| compound | system | functional | remark | result |
|---|---|---|---|---|
| bare Cu(111) | reaction HfCp2Me2 → HfC11H13* + CH3* (HfCp2Me2 = bis(cyclopentadienyl)dimethylhafnium) at a full inhibitor layer of acetic acid (bound by AcOH → C2H3O2* + ½ H2; 6.7 per nm²), less one molecule per cell,, 1.48 nm² cell, gas at 10 Pa | transition-state theory on r²SCAN+rVV10 | not checked against measurements; an unconfirmed saddle; the inhibitors move aside, over an unknown barrier; with estimated vibrations | log10 of the frequency factor for reaction of the adsorbed molecule in s⁻¹ at 250 °C 12.0; log10[k(250 °C)/s⁻¹] for the adsorbed precursor state reacting -5.8 |
| pristine W(110) | reaction [C2H5S]* + HfCl4 → Cl* + [C2H5S]HfCl3 at a full inhibitor layer of diethyl disulfide (bound by Et2S2 → 2 C2H5S*; 2.7 per nm²), at a gas pressure of 10 Pa, in a 1.48 nm² simulation cell | transition-state theory on r²SCAN+rVV10 | not checked against measurements; from a constrained structure, not a true saddle; with estimated vibrations | log10 of the frequency factor for reaction of the adsorbed molecule in s⁻¹ at 250 °C 11.3 |
| amorphous SiO2 with 4.1 OH per 100 Å² of surface | reaction [C4H12NSi]* + RuCpEt(CO)2 → [C4H12NSi]Ru(C5H5)Et(CO)* + CO (RuCpEt(CO)2 = dicarbonyl(cyclopentadienyl)(ethyl)ruthenium) at a full inhibitor layer of bis(dimethylamino)dimethylsilane (bound by SiMe2(NMe2)2 + H* → SiC4H12N* + C2H7N; 2.1 per nm²), less one molecule per cell,, at a gas pressure of 10 Pa, in a 1.45 nm² simulation cell | transition-state theory on r²SCAN+rVV10 | not checked against measurements; an unconfirmed saddle; one patch of a glass that a learned potential made; the reference layer relaxed to a lower form; the slab has a lower form; with estimated vibrations | log10 of the frequency factor for reaction of the adsorbed molecule in s⁻¹ at 250 °C 12.8; log10[k(250 °C)/s⁻¹] for the adsorbed precursor state reacting -11.7 |
| amorphous HfO2 with 6.7 OH per 100 Å² of surface | reaction O-H* + HfCp(OMe)3 → O-Hf(OMe)3* + CpH (HfCp(OMe)3 = (cyclopentadienyl)trimethoxohafnium) at a full inhibitor layer of aniline (bound by aniline + OH* → C6H6N* + H2O; 4.2 per nm²), less one molecule per cell,, at a gas pressure of 10 Pa, in a 1.19 nm² simulation cell | transition-state theory on r²SCAN+rVV10 | not checked against measurements; a higher saddle may lie on the way; one patch of a glass that a learned potential made; the top may be a constrained point on the way into the layer; with estimated vibrations | log10 of the frequency factor for reaction of the adsorbed molecule in s⁻¹ at 250 °C 5.4; log10[k(250 °C)/s⁻¹] for the adsorbed precursor state reacting -0.3 |
| bare TiN(100) | reaction [C4H10Si]H* + Ru(EtCp)2 → [C4H10Si]Ru(EtCp)* + EtCpH (Ru(EtCp)2 = bis(ethylcyclopentadienyl)ruthenium) at a full inhibitor layer of butylsilane (bound by SiH3(nBu) → SiC4H11* + ½ H2; 5.6 per nm²), 1.78 nm² cell, gas at 10 Pa | transition-state theory on r²SCAN+rVV10 | not checked against measurements; from a constrained structure, not a true saddle; other bonds change too; with estimated vibrations | log10 of the frequency factor for reaction of the adsorbed molecule in s⁻¹ at 250 °C 13.5; log10[k(250 °C)/s⁻¹] for the adsorbed precursor state reacting -58.9 |
| bare Ru(0001) | reaction Ru(tmm)(CO)3 → Ru(tmm)(CO)3* (between the inhibitors; Ru(tmm)(CO)3 = tricarbonyl(trimethylenemethane)ruthenium) at a full inhibitor layer of butyl(dimethylamino)dimethylsilane (bound by SiMe2(nBu)(NMe2) → SiC8H20N* + ½ H2; 1.9 per nm²), 1.57 nm² cell, gas at 10 Pa | transition-state theory on r²SCAN+rVV10 | not checked against measurements; from a constrained structure, not a true saddle; the inhibitors move aside, over an unknown barrier; the top may be a constrained point on the way into the layer; with estimated vibrations | log10 of the frequency factor for reaction of the adsorbed molecule in s⁻¹ at 250 °C 12.1; log10[k(250 °C)/s⁻¹] for the adsorbed precursor state reacting 9.4 |